DFT results

| Compound | Space group | Case | Theory | Remark | Result |
|---|---|---|---|---|---|
| CdTe | - | hydrogen interstitial (H_i), charge +1, atom: Cd with 3 Te at 2.77 Å, 2.4 Å from the defect | r2SCAN ΔSCF | such values missed their lab check, which had only other elements | core-level Cd 3d binding-energy shift (relative to the perfect crystal) 0.72 eV; initial-state part of the Cd 3d shift (relative to the perfect crystal) 0.70 eV; final-state (screening) part of the Cd 3d shift (relative to the perfect crystal) 0.02 eV |
| zinc-blende GaP | F-43m | Cd on Ga's site next to a vacancy of P, charge +2, atom: Cd with 3 P at 2.45 Å, part of the defect | r2SCAN ΔSCF | such values missed their lab check, which had only other elements; one k-point can split like atoms by about 0.3 eV | core-level Cd 3d binding-energy shift (relative to Cd on Ga's site at charge -1) 1.48 eV; initial-state part of the Cd 3d shift (relative to Cd on Ga's site at charge -1) 1.34 eV; final-state (screening) part of the Cd 3d shift (relative to Cd on Ga's site at charge -1) 0.14 eV |